* pristine iridium (111) substrate, Si atom (bonded to 3 H, and to Ir of the surface) of intact adsorbed SiH3, adsorbed at a surface density of 0.98 × 10¹⁴ per cm²: r2SCAN+rVV10 (remark: at best metastable, as a reacted form is lower) Si–H bond length 1.49 Å, interatomic distance of the Si-Ir bond (adsorbate to substrate) 2.38 Å, vertical distance above the highest heavy atom of the adsorbate-free surface 2.5 Å
* hydroxyl-covered anatase TiO₂(001) with a terminal OH density of 4.7 × 10¹⁴ cm⁻², Si atom (bonded to H and 3 Cl, and to O of the surface) of intact adsorbed SiHCl3, adsorbed at a surface density of 0.78 × 10¹⁴ per cm²: r2SCAN+rVV10 (remark: the real surface's full reconstruction is left out) Si–H bond length 1.46 Å, d_min(Si–Cl) 2.05 Å, longest Si–Cl bond 2.29 Å, interatomic distance of the Si-O bond (adsorbate to substrate) 1.65 Å, vertical distance above the highest heavy atom of the adsorbate-free surface 0.9 Å